{"compound": "ordered Rb₀.₅Na₀.₅TaO₃", "space_group": "Amm2", "method": "r2SCAN+rVV10", "atomic volume [A^3/atom]": 12.6}
{"compound": "Sc₃Ag₂In", "space_group": "P4/mmm", "method": "r2SCAN-L", "calculated electronic band gap [eV]": 0.00}
{"compound": "Sc4Co3", "space_group": "R-3m", "method": "SevenNet-0 (machine-learned potential)", "formation energy per atom [eV atom⁻¹]": -0.31}
{"compound": "Ni₄Rh₅Cu", "space_group": "P4/mmm", "method": "DFT (PBEsol)", "formation energy per atom [eV atom⁻¹]": 0.07}
{"compound": "Sn3Zr2SSe9", "space_group": "P3m1", "method": "DFT-LDA", "calculated minimum direct band gap [eV]": 0.846}
{"compound": "AgPtAu₆", "space_group": "I4/mmm", "method": "EAM (force field)", "incompressibility [GPa]": 167}
{"compound": "RbPtO₆I", "space_group": "P312", "system": "on the lattice of KPtO6I", "method": "DFT (PBEsol)", "mean distance to the closest neighbouring atom [Å]": 2.022, "Rb-site bond length averaged over the 6 nearest neighbours [Å]": 2.722}
{"compound": "chalcopyrite MgSiP₂", "system": "+1% uniaxial strain along [100]", "method": "hybrid DFT (HSE06)", "conduction-band effective mass [mₑ]": 0.34}